{"formula": "amorphous In-Zn oxide (In:Zn = 1:2)", "case": "O atom (bonded to 2 In and 1 Zn; 3.52 Å from the defect) at an O vacancy holding two H (charge 0; as two H on metals; the missing O was bonded to 2 In and 2 Zn; nearest metals Zn at 1.9 Å, In at 2.1 Å, In at 2.2 Å, Zn at 3.0 Å and Zn at 3.3 Å)", "xc": "LAK on r²SCAN geometries", "remark": "such values missed their lab check; a learned potential made the glass", "¹⁷O quadrupole coupling constant (C_Q) [MHz]": 3.91}
{"formula": "solid Zr(C5H4SiMe3)(C7H7) (C5H4SiMe3 has SMILES C[Si](C)(C)c1cc[cH-]c1, C7H7 has SMILES C1=CC=C[CH-]C=C1)", "case": "molecular crystal, sp. gr. P21/c, Z(primitive) = 4", "xc": "r²SCAN-D4//rev-vdW-DF2", "remark": "the same calculation in rev-vdW-DF2 missed its lab check on differences between like compounds; melting and decomposition are ignored; this method overstates metal-organics' vapor pressures, on average over tenfold", "common logarithm of the equilibrium vapor pressure in Pa at 25 °C": -0.3, "common logarithm of the equilibrium vapor pressure in Pa at 75 °C": 2.1, "common logarithm of the equilibrium vapor pressure in Pa at 125 °C": 4.0, "common logarithm of the equilibrium vapor pressure in Pa at 175 °C": 5.4, "T_sub at a vapor pressure of 1 Torr [K]": 348}
{"formula": "an O vacancy with added 2 H near the interface of orthorhombic Hf0.5Zr0.5O2(100) on amorphous SiO2", "case": "0.3 Å into the orthorhombic Hf0.5Zr0.5O2 from interface 1", "xc": "HISS", "remark": "one site in one model; a metastable level in HSE06; the passivant doesn't stay bonded at the defect; the same calculation in HSE06 missed its lab check", "ε(+4/+3) − E_VBM (orthorhombic Hf0.5Zr0.5O2) [eV]": 4.64, "ε(+3/+2) − E_VBM (orthorhombic Hf0.5Zr0.5O2) [eV]": 2.17}
{"formula": "near-interface oxygen vacancy in a-HfO2/a-Al2O3", "case": "a-Al2O3 side, 1.0 Å from interface 2, local coordination 2 Al + 1 Hf", "xc": "DFT-HSE06", "remark": "one site in one model; a metastable level; this method missed its lab check", "thermodynamic transition level ε(+1/0) relative to the valence band maximum of amorphous HfO2 [eV]": 3.37, "EC − Et (+1/0, a-HfO2) [eV]": 2.19, "thermodynamic transition level ε(+1/0) relative to the valence band maximum of amorphous Al2O3 [eV]": 3.16, "EC − Et (+1/0, a-Al2O3) [eV]": 2.28}
{"formula": "Hf4Al3", "sg": "#191", "xc": "r²SCAN + Boltzmann transport with electron-phonon scattering", "remark": "this method missed its lab check", "electron-phonon resistivity at 295 K along [100] [uOhm cm]": 31.8, "electrical resistivity due to phonon scattering at 295 K, current along c [uOhm cm]": 12.4, "phonon-limited resistivity 3/Tr(σ) at 295 K [uOhm cm]": 20.9, "electron mean free path λ at 295 K, from the ρλ product and the phonon-limited resistivity [nm]": 10.6}
{"formula": "clean ruthenium (0001) surface", "case": "reaction Hf(NO3)4 → HfN4O12* (with its ring open) at a full inhibitor layer of acetic acid (bound by AcOH → C2H3O2* + ½ H2; 7.6 per nm²), less one molecule per cell,, A = 1.57 nm², P = 10 Pa", "xc": "transition-state theory on optB88-vdW//r²SCAN+rVV10", "remark": "not checked against measurements; from a constrained structure, not a true saddle; the adsorbed precursor is ionized, so this holds only at about one per cell; the top may be a constrained point on the way into the layer; with estimated vibrations", "Arrhenius activation energy for reaction from the adsorbed state (250 °C) [eV]": 0.59, "log10 k_fwd (k_fwd in s⁻¹, adsorbed reactant) at 250 °C": 6.6}
{"formula": "C on O's site in a stack of orthorhombic Hf0.5Zr0.5O2 between W(001) electrodes with 6.0 more O per nm²", "case": "electrode surface layer at interface 1, local coordination 1×W + 2×Zr, areal concentration 7.5×10¹³ cm⁻²", "xc": "LAK", "remark": "one site in one model; the defect moves or rebonds away from this site; only its sign was checked against measurements", "electron Schottky barrier shift (positive if the effective work function rises) [eV]": -0.23}
{"formula": "otherwise hydrogen-terminated Si(110) surface", "case": "reaction SiCl4(g) → SiCl3* + Cl* (dissociative adsorption) at two top atoms that surface each other across a trough (bare Si and bare Si), 1.25 nm² surface cell", "xc": "transition-state theory on rev-vdW-DF2//r²SCAN+rVV10", "remark": "r2SCAN+rVV10 missed its lab check on barriers", "log₁₀ of the first-order rate constant for reaction from the adsorbed state, in s⁻¹, at 800 °C": 10.7}
{"formula": "bare Ge(100), with buckled dimers (p(2×2))", "case": "etch step (*Ge)2(*GeBr)GeBr → the surface without it + GeBr2(g) (GeBr2 leaving, with its neighbour's Br; once the site has reacted with 1 Br2), 1.28 nm² cell", "xc": "rev-vdW-DF2//r²SCAN+rVV10", "remark": "r2SCAN+rVV10 missed its lab check on desorption; for the first to leave a perfect terrace", "reaction energy with the separated products as the final state [eV]": 3.08}
{"formula": "Sr–Bi pair (neutral atoms, isolated)", "case": "most stable electronic state found within the spin-unrestricted approach", "xc": "scalar-relativistic r²SCAN", "Nα − Nβ at R = 1.5 Å": 1, "Nα − Nβ at R = 1.6 Å": 1, "Nα − Nβ at R = 1.8 Å": 1, "Nα − Nβ at R = 2 Å": 1, "Nα − Nβ at R = 2.2 Å": 1, "Nα − Nβ at R = 2.4 Å": 1}
{"formula": "inward diffusion of C at the Mo(110) surface", "case": "1.8 C atoms/nm², from its most stable site on the surface to that up to 2.15 Å deep", "xc": "RPBE + harmonic transition-state theory on rescaled rev-vdW-DF2 geometries and vibrations", "log₁₀ k (T = 200 °C, k in s⁻¹)": -5.0, "log₁₀ k (T = 300 °C, k in s⁻¹)": -1.9, "log₁₀ k (T = 400 °C, k in s⁻¹)": 0.2}
{"formula": "BaRu2Ge2", "sg": "#70", "case": "crystal structure from r²SCAN, cell edges a, b, c in order of increasing length", "xc": "r²SCAN + spin-orbit coupling + Boltzmann transport with a constant mean free path", "remark": "the same calculation in r2SCAN missed its lab check; the mean Hall coefficient's sign depends on the scattering that is assumed; so anisotropic that a polycrystal's value can lie far from the mean", "ordinary low-field Hall coefficient RH for B ∥ a at 295 K (negative for electrons) [×10⁻¹⁰ m³/C]": 40.9, "ordinary RH at 295 K (H ∥ b, low-field limit, negative if electron-like) [×10⁻¹⁰ m³/C]": -4.01, "RH (ordinary, B → 0, B ∥ c, T = 295 K, negative if electron-like) [×10⁻¹⁰ m³/C]": -8.49, "ordinary ⟨RH⟩ (295 K, B → 0, orientation average) [×10⁻¹⁰ m³/C]": 9.48}